Compound	Symmetry	System	Method	Remark	Result	experiment
triclinic C24H12Cl4N4O2S8	P-1, No. 2	6 GPa	HSE06+D3(BJ)	-	DOS within ~0.4 eV of E_F 0.053 states/eV per atom	-
orthorhombic lead(II) sulfide	Cmcm, No. 63	-	rVV10	doubtful	m_e* 0.18 m_e	PbS (Fm-3m): electron mass 0.16 m_e (300 K, n-type, 1-17e17 cm-3, apparent Faraday mass assuming spherical energy surfaces, Faraday rotation)
Zr4Rh4Sb3As	P-43m	-	SevenNet-l3i5 (machine-learned potential)	without LO-TO splitting	maximum zone-center phonon frequency (no LO-TO splitting) 213 cm-1	-
hexagonal La2CoCuGe2	P-6m2, No. 187	-	PET-OMat-S (machine-learned potential)	-	Hill-averaged shear modulus G_H 25.44 GPa; Young's modulus (Voigt–Reuss–Hill average) 68.83 GPa; elastic constant C11 122.3 GPa; elastic constant C12 82.15 GPa; elastic constant C13 54.17 GPa; elastic constant C33 94.28 GPa	-